DFT results

The (100) surface of Co4Ni5 [I4/mmm] (7.4 Å film) was studied in r²SCAN, where its WF equals 4.51 eV.

The (101) surface of Fe₂CoPd₃ intermetallic [P4/mmm] (film thickness 10.3 Å) was studied in r²SCAN, where its WF equals 4.32 eV.

The (100) surface of VMo5 [Cmmm] (8.8 Å film) was studied in GGA-PBEsol, where its WF equals 4.65 eV.

Within GGA-PBEsol, the (001) surface of Pd₂Au₄In₃ intermetallic [C2/c] (film thickness 5.1 Å) is found to have a WF of 4.62 eV.

Within GGA-PBEsol, the (110) surface of Pt₅In₂ intermetallic [Cccm] (film thickness 11.9 Å) is found to have a WF of 4.85 eV.

Within TM, the (100) surface of LaAg2Sn2 [I4/mmm] (9.0 Å film) is found to have a WF of 3.84 eV.

Within r²SCAN, Bi on the Mo site (Bi_Mo) (next to 6 Se) in a sheet of NbMo₂Se₄Te₂ (1 out of 6) is found to have a WF of 5.36 eV.

The (001) surface of manganese iridium silicide Mn₃IrSi [P2₁3] (film thickness 12.5 Å) was studied in GAM (remark: doubtful), where its WF equals 4.21 eV.